DFT results

Crystal  Case  Functional  Remark  Result
amorphous In-Zn oxide (In:Zn = 1:3)  O atom (of a hydroxyl; neighbours Zn at 1.99 Å (which has 4 O), Zn at 2.01 Å (4 O), Zn at 2.02 Å (4 O); H at 0.995 Å; 1.0 Å from the defect) at interstitial H (charge +1; as a hydroxyl; nearest metals Zn at 2.5 Å, Zn at 2.5 Å, Zn at 2.5 Å, Zn at 2.6 Å and Zn at 2.7 Å), 1 eV broadening, energy scale calibrated to ZnO's measured peak  r2SCAN with half a core hole  such values missed their lab check; a learned potential made the glass  onset of the O K-edge absorption (where the cross-section reaches 0.25 Mb) 534.03 eV; centroid of the O K-edge absorption (over 528 to 548 eV) 540.26 eV; peak energy of the O K-edge absorption (1st of 3 peaks) 536.6 eV; peak energy of the O K-edge absorption (2nd of 3 peaks) 539.9 eV; peak energy of the O K-edge absorption (3rd of 3 peaks) 541.9 eV
bare InP(110)  etch step *InF + F2(g) → *InF-F + F (on 1 P) (F2 splitting its F-F bond; once the site has reacted with 1 F2), 1.47 nm² cell  r2SCAN+rVV10  -  length of the new In-F bond in the product 2.28 Å
alpha-aluminum(III) oxide  Mo-on-Al substitution, μ<sub>i</sub> = μ<sub>i</sub>(pure element) for every species  HSE06  a hybrid suits this metal reservoir poorly; not checked against measurements  formation energy with Fermi level at valence band top (charge -1) 11.81 eV; formation energy with Fermi level at valence band top (charge -2) 19.53 eV; formation energy with Fermi level at valence band top (charge -3) 27.41 eV
α-trisilicon tetranitride  B in an interstitial position  r²SCAN  the guest may have taken a host atom's site  distance from the B atom to its nearest neighbour, N (charge +1) 1.49 Å
gas-phase reaction MnCp(CO)2(PEt3) → MnCp(CO)(PEt3) + CO  -  PBE0-D3(BJ)  -  Mn-C distance to the leaving ligand in the reactant 1.754 Å; total Wiberg-Mayer bond order to the leaving ligand 1.11; relaxed force constant of the bond that breaks 364 N/m; Bader charge on the leaving ligand in the reactant -0.34 e; electronic dissociation energy to unrelaxed fragments 248 kJ/mol
(111)[1-10] symmetric tilt grain boundary in θ-CuAl2  -  LAK + Landauer transport  the same calculation in r2SCAN missed its lab check on pure metals' clean boundaries; may include another fault beside the boundary; a lower structure may exist  specific resistance 0.873 fΩ m²; mean electron reflection probability 45.4 %; Landauer conductance per area 0.5194 ×10¹⁵ S/m²
amorphous SiO<sub>2</sub> film surface with an areal OH density of 4.1/nm²  tetraisopropoxohafnium adsorbed on a full inhibitor layer of (dimethylamino)trimethylsilane (bound by SiMe3(NMe2) + H* → SiC3H9* + C2H7N; 2.8 per nm²), less one molecule per cell,, A = 1.45 nm² per cell  optB88-vdW//r2SCAN+rVV10  not checked against measurements; crowded by its periodic images; one patch of a glass that a learned potential made; the slab has a lower form  molecular adsorption energy (negative if bound) -1.28 eV
gaseous RhCp(CO)(thf)  thf: tetrahydrofuran  PBE0-D3(BJ)  -  shortest Rh-C distance (centre to ligand) 1.810 Å; longest Rh-C distance (centre to ligand) 2.316 Å; Rh-O distance (centre to ligand) 2.154 Å; intrinsic atomic orbital charge on the central Rh 0.50 e; Bader charge on the central Rh 0.47 e